## monoclinic MoSeTe (Cm, #8), neutral Mo vacancy defect (Vac_{Mo}) (next to 1 Se and 5 Te), 24-atom cell, from the pure elements
rev-vdW-DF2 results
formation enthalpy: 3.01 eV

## rhombohedral CaSiGe (R3m, #160)
LDA (VWN) results
density of electronic states g(E) within roughly 0.4 eV on either side of the Fermi level: 0.257 states/eV per atom

## hexagonal MgB₂
DFT (LDA) results
lattice constant a: 3.042 Å
cell parameter along the c axis: 3.453 Å
measured: a = 3.086, c = 3.521 Å (hexagonal)

## rhombohedral In₂AlGaSb₄ (R3m, #160)
DFT-PBE results
calculated gap between the highest occupied and lowest unoccupied levels: 0.000 eV

## orthorhombic ordered Ge₀.₇₅Si₀.₂₅O₂ (Immm, #71), neutral O vacancy defect (Vac_{O}) (site 3 of 3), 36-atom cell, from the pure elements
DFT-r2SCAN results
formation enthalpy: 5.07 eV

## hexagonal ThGa₂ (P6/mmm, #191), Ta incorporated on the Th sublattice (Ta_{Th}), 1 in 8
DFT-r2SCAN results
lattice constant a: 4.222 Å
cell parameter along the c axis: 4.162 Å
⟨d_NN⟩ (dopant site, 12-fold coordination): 3.134 Å
ΔV/V (per-atom volumes): -3.497 %

## CsCu2I3 (Cmcm), neutral I vacancy (4-fold site), 24-atom cell
PBEsol+D3(BJ)-ATM results
remark: doubtful
cell spin magnetic moment: 0.351 μB
maximum spin magnetic moment on a single atom: 0.023 μB

## tetragonal Ga₄AlP₂As₃ (I4̄m2, #119), (100) face, 7.9 Å film
DFT-r2SCAN results
E_vac − E_VBM: 5.43 eV